First-principles data

[r2SCAN] Tb3Ni6Ga2 (Im-3m): electric field gradient (EFG) Vzz at nickel nuclei = -2.90 ×10²¹ V/m², asymmetry parameter of the electric field gradient at Ni = 0.06, modulus of the nickel nuclear quadrupole coupling e²Qq/h = 11.4 MHz, highest NQR transition frequency for Ni = 5.68 MHz, electric field gradient (EFG) Vzz at gallium nuclei = 4.33 ×10²¹ V/m², asymmetry parameter of the electric field gradient at Ga = 0.00
[r2SCAN] Fe2HfSb (Fm-3m): wavelength at the reflectance minimum = 500 nm, reflectivity at the dip = 41 %
[r2SCAN] Y2Ru4IrB4 (Fmmm): Y 4d electron count per atom (filled states) = 1.8, EF-referenced center of mass of the occupied Y 4d partial DOS = -2.62 eV, Ru 4d electron count per atom (filled states) = 7.3, EF-referenced center of mass of the occupied Ru 4d partial DOS = -2.70 eV, Ir 5d electron count per atom (filled states) = 7.8, EF-referenced center of mass of the occupied Ir 5d partial DOS = -3.28 eV
[r2SCAN+rVV10] K3CeU2Te6 (C2/m): E_hull = 0.0 meV/atom, atomization energy per atom = 4.24 eV per atom, density ρ = 5.57 g/cm3, formation energy per atom including spin-orbit coupling = -1.363 eV per atom
[r2SCAN] KAc4F13 (I-4): K 3p electron count per atom (filled states) = 6.0, potassium 3p band centre (filled states only, valence band top at zero) = -9.07 eV, Ac 6d electron count per atom (filled states) = 0.8, actinium 6d band centre (filled states only, valence band top at zero) = -2.03 eV, Ac 5f electron count per atom (filled states) = 0.4, actinium 5f band centre (filled states only, valence band top at zero) = -1.52 eV
[r2SCAN+rVV10] In2Sn2S5 (C2/m): energy offset between the first and second valence bands = 1.59 eV
[HSE06] Rb3CaSn2Br9 (P-3m1): calculated smallest direct band-gap energy Eg,dir = 2.59 eV, calculated fundamental gap including spin–orbit effects = 2.44 eV, calculated lowest direct energy gap with spin–orbit effects = 2.44 eV
[r2SCAN] Nb2VCo9 (P4/mmm): magnetic ordering (Curie) temperature = 590 K, T_MFA = 894 K, Curie–Weiss temperature = -519 K, bandwidth of the spin-wave dispersion = 823 meV
[r2SCAN] Y2Rh4Ge3 (Cmce): density of electronic states at εF = 0.45 per eV per atom
[r2SCAN] SrAg2SiSe2S2 (C2): sulfur 3p band centre (filled states only, valence band top at zero) = -4.02 eV
[r2SCAN] Ti4Mn3Cu (P4/mmm): wavelength at the reflectance minimum = 420 nm, reflectivity at the dip = 51 %
[r2SCAN] CdAl4As4S (R3m): Pugh ratio (K/G) = 1.91, longitudinal speed of sound = 5.59 km/s, shear-wave speed cs = 3.10 km/s, Debye velocity = 3.46 km/s, Debye temperature θD = 361 K, κ_min = 0.81 W/m·K
[r2SCAN] Ba2Ge3 (Imm2): average Bader charge of Ba = 1.24 e, average Bader charge of Ge = -0.83 e
[r2SCAN+rVV10 shifted to the HSE06 gap] RbCu2AuS2 (C2/m): calculated blueshift of the absorption onset from the bandgap = 0.41 eV, optical absorption edge at 10 μm⁻¹ (direct transitions only) = 3.00 eV, α at 589 nm (direct transitions only) = 0.00 per μm, limiting efficiency of a 0.5-micrometre-thick solar cell based on the direct absorption spectrum = 8.2 %
[r2SCAN+rVV10] RbAgTcCl6 (P-31c): Rb 4p electron count per atom (filled states) = 6.0, rubidium 4p band centre (filled states only, valence band top at zero) = -9.57 eV, Ag 4d electron count per atom (filled states) = 9.9, silver 4d band centre (filled states only, valence band top at zero) = -1.44 eV, Tc 4d electron count per atom (filled states) = 5.1, technetium 4d band centre (filled states only, valence band top at zero) = -3.31 eV
[HSE06] HgTiVI6 (P312): calculated smallest direct band-gap energy Eg,dir = 0.68 eV, calculated fundamental gap including spin–orbit effects = 0.54 eV
[r2SCAN] HfRhPdZn (F-43m): Hf 5d electron count per atom (filled states) = 3.0, EF-referenced center of mass of the occupied Hf 5d partial DOS = -3.26 eV, Rh 4d electron count per atom (filled states) = 8.5, EF-referenced center of mass of the occupied Rh 4d partial DOS = -2.89 eV, Pd 4d electron count per atom (filled states) = 9.3, EF-referenced center of mass of the occupied Pd 4d partial DOS = -4.06 eV
[r2SCAN+rVV10] Rb3AcPu2S6 (C2/m): shortest Pu–S bond length = 2.83 angstrom, shortest Ac–S bond length = 2.98 angstrom, shortest Rb–S bond length = 3.29 angstrom
[r2SCAN+rVV10] RhGe2Te2Se2 (C2/m): ε2^inter(0.5 eV) = 29, ε2^inter(0.75 eV) = 18, ε2^inter(1 eV) = 8.2, ε2^inter(1.25 eV) = 4.8, ε2^inter(1.5 eV) = 7.4, ε2^inter(2 eV) = 21
[r2SCAN] Sr2Ga5Sn (Cmcm): unscreened plasma energy of the conduction electrons = 3.01 eV, minimum principal-axis bare plasma energy ħω_p,min = 2.53 eV, lowest plasmon energy ħω_pl = 12.55 eV, solar absorptance of an opaque sample = 42 %, daylight transmittance of a 10 nm film = 17 %, hyperbolic bandwidth = 0.00 eV
[r2SCAN] Sc4NiGa12 (Im-3m): ħω_p = 3.28 eV, square root of the mean-square Fermi velocity = 5.21 ×10⁵ m/s, product of electrical resistivity ρ and carrier mean free path λ = 26.9 ×10⁻¹⁶ Ω m²
[r2SCAN] CuHgSeCl (Pbam): elastic modulus c11 = 45.7 GPa, elastic modulus c12 = 25.8 GPa, elastic modulus c13 = 24.3 GPa, elastic modulus c22 = 51.1 GPa, elastic modulus c23 = 27.7 GPa, elastic modulus c33 = 68.0 GPa
[HSE06] KAgS2 (C2/c): calculated VBM–CBM gap = 2.22 eV
[r2SCAN] CaRhSi (P2_1/c): CIELAB lightness = 74, a* coordinate in CIELAB color space = 5, b* value = -2, CIELAB chroma C* = 5